- clean Si(001)-(2×1) with rebonded SB steps, reaction AsH3(g) → AsH2* + H* (dissociative adsorption) at the two atoms of the upper terrace's last dimer (bare Si and bare Si), slab model with a 4.73 nm² lateral cell: transition-state theory on rev-vdW-DF2//r2SCAN+rVV10 (remark: r2SCAN+rVV10 missed its lab check on barriers; the steps were kept buckled, though a level form with spins is lower in some methods) log10(rate/s⁻¹) per free site from the gas at 1 Torr, 400 °C 3.4, log10(rate/s⁻¹) per free site from the gas at 1 Torr, 600 °C 3.2, log10(rate/s⁻¹) per free site from the gas at 1 Torr, 800 °C 3.2, log10(rate/s⁻¹) per free site from the gas at 1 Torr, 1000 °C 3.2, log10[k(400 °C)/s⁻¹], starting from the adsorbed state 9.3, log10[k(600 °C)/s⁻¹], starting from the adsorbed state 10.1
- OH-terminated amorphous SiO2 (4.1 OH nm⁻²), etch step (*O)Si(OH)3 + H2O(g) → *OH + Si(OH)4(g) (H2O breaking the last Si-O back bond; once the site has reacted with 2 H2O), initial coordination shell of the reacting Si: 4 O at 1.62, 1.63, 1.63 and 1.63 Å, scissile bond 1.63 Å, supercell area 1.45 nm²: transition-state theory on r2SCAN+rVV10 (remark: this method missed its lab check on barriers; a higher saddle may lie on the way; one patch of a glass that a learned potential made; one site of one small amorphous model; the surface is metastable, as it has a lower form) log10(r/s⁻¹) for barrier crossing per vacant site from the gas at 1 Torr and 250 °C -7.2, log10(r/s⁻¹) for barrier crossing per vacant site from the gas at 1 Torr and 600 °C -3.7, log base 10 of the per-second reaction rate constant of the adsorbed species at 25 °C -13.9, log base 10 of the per-second reaction rate constant of the adsorbed species at 250 °C -2.9, log base 10 of the per-second reaction rate constant of the adsorbed species at 600 °C 2.9
- Si0.5Ge0.5(100)-2×1 with one H saturating the dangling bond of each dimer atom, etch step (*Ge)2(*GeH)Si(OH) + H2O(g) → (*Ge)(*GeH)Si(OH)2 + *GeH (H2O breaking the Si-Ge back bond), fourfold-coordinated Si, initially 1.66 Å from O and 2.39/2.39/2.46 Å from its Ge neighbors, 2.39 Å bond dissociates, 1.22 nm² simulation cell: transition-state theory on r2SCAN+rVV10 (remark: this method missed its lab check on barriers; one random arrangement of the alloy) log10(r/s⁻¹) for barrier crossing per vacant site from the gas at 1 Torr and 25 °C -12.9, log10(r/s⁻¹) for barrier crossing per vacant site from the gas at 1 Torr and 250 °C -6.4, log10(r/s⁻¹) for barrier crossing per vacant site from the gas at 1 Torr and 600 °C -2.9, log base 10 of the per-second reaction rate constant of the adsorbed species at 25 °C -11.2, log base 10 of the per-second reaction rate constant of the adsorbed species at 250 °C -1.4, log base 10 of the per-second reaction rate constant of the adsorbed species at 600 °C 3.8